First-principles data

compound  symmetry  system  functional  remark  E_vac − E_CBM [eV]
monoclinic FeNbO4  P2/c  (001) surface, ending in 2 O over FeNb, from the bulk band edges  HSE06  -  4.39
CdIn2SiAs4  I-42m  (110) surface, ending in CdSiAs2 over As, from the bulk band edges  r²SCAN+rVV10  -  4.67
AgCuAl2Te4  I-4  (101) surface, ending in Te over Al, from the bulk band edges  HSE06  -  3.47
Ba3GdInS6  R-3c, rhombohedral  (05-54) face, top layer S, then S and S, from the bulk band edges  r²SCAN+rVV10  -  2.52
Pb2HgCrO6  P-1, triclinic  (001) face, top layer O, then PbO, from the bulk band edges  HSE06  -  4.19
orthorhombic magnesium metasilicate perovskite  -  (001) face, top layer 2 O, then O, from the bulk band edges  r2SCAN  -  0.62
Ag2ZrF6  P42/mnm, tetragonal  (001) face, top layer Ag, then 2 F, from the bulk band edges  HSE06  -  2.45
calcium zinc oxysulfide  P63mc, hexagonal  (11-20) face, top layer CaZnOS, then CaZnOS, from the bulk band edges  r2SCAN  -  1.87
Ba3VO5  I4/mcm, tetragonal  (101) face, top layer half a plane of O, then O and Ba, from the bulk band edges  r²SCAN+U  -  1.52
Sr3ScCrO6  R-3c, rhombohedral  (10-11) face, top layer half a plane of Cr, then O, from the bulk band edges  HSE06  -  -0.01
C4H4N4O2Zn  P21/c  (11-1) surface, ending in half a plane of O2H2 over N, from the bulk band edges  r²SCAN+rVV10  -  2.40
C9H6CoN6O2  C2/m, monoclinic  (40-1) face, top layer N (out of C2H4N), then 3 N (out of C2N3), 2 C (out of C2N3), H2N, N, 2 O, C, C2H4 (out of C2H4N) and 2 C, from the bulk band edges  r²SCAN+rVV10  -  4.19
Ca2BiO2(AsO4)  Cmc21, orthorhombic  (110) face, top layer O, then CaO, from the bulk band edges  r2SCAN  -  1.80
Ti2Se9  P-1, triclinic  (01-1) face, top layer 3 Se, then Se, from the bulk band edges  HSE06  -  4.34
KNdW2O8  C2/m  (110) surface, ending in O over O and KNdO2, from the bulk band edges  HSE06  4f levels left out  2.08
strontium monofluorophosphate  P21/c, monoclinic  (010) face, top layer O, then O, from the bulk band edges  HSE06  -  1.13
Sr2MgH6  P-3m1, trigonal  (0001) face, top layer Sr, then 3 H, from the bulk band edges  HSE06  -  0.44
Li3SrMnN3  R-3, rhombohedral  (10-11) face, top layer Li, then N, from the bulk band edges  r2SCAN  -  0.64
CsCu2Sc3Te6  C2/m, monoclinic  (010) face, top layer CsCu2Sc3Te6, then CsCu2Sc3Te6, from the bulk band edges  HSE06  -  3.91
double perovskite Sr2DyRuO6  -  (10-1) face, top layer O, then O and O, from the bulk band edges  HSE06  4f levels left out  3.94
CaAg2(CO3)2  R-3, rhombohedral  (01-18) face, top layer O, then AgO, from the bulk band edges  HSE06  -  3.40
Ta2MoO6  C2/m, monoclinic  (100) face, top layer Mo, then O, from the bulk band edges  r2SCAN  -  3.64
CuMnCrO4  Imma, orthorhombic  (011) face, top layer half a plane of Mn, then Cu, from the bulk band edges  r2SCAN  -  3.41
LuMoO4Br  P-1, triclinic  (010) face, top layer OBr, then LuO, from the bulk band edges  HSE06  -  4.25
potassium hexachlorostannate  P21/c, monoclinic  (10-2) face, top layer Cl, then KCl, from the bulk band edges  r²SCAN+rVV10  -  4.17
Y2(CO3)2(C2O4)·2H2O  Cmcm, orthorhombic  (010) face, top layer half a plane of O, then C, from the bulk band edges  r²SCAN+rVV10  -  4.32
C8H10K4O13  C2, monoclinic  (20-1) face, top layer K, then KO, from the bulk band edges  HSE06  -  0.05
Sr2Ta2O7  Cmc21  (010) surface, ending in Sr over O, from the bulk band edges  r2SCAN  -  3.21
CaGaO(BO3)  Ccc2, orthorhombic  (110) face, top layer Ca, then O and B, from the bulk band edges  r2SCAN  -  1.27
SbOF3  P-1, triclinic  (100) face, top layer F, then F and F, from the bulk band edges  r²SCAN+rVV10  -  6.45
antimony phosphate  P21/m, monoclinic  (001) face, top layer Sb, then 2 O, from the bulk band edges  r²SCAN+rVV10  -  1.81
ordered CuGa0.5Al0.5SeS  C2, monoclinic  (11-1) face, top layer Cu, then Se, from the bulk band edges  r2SCAN  -  3.73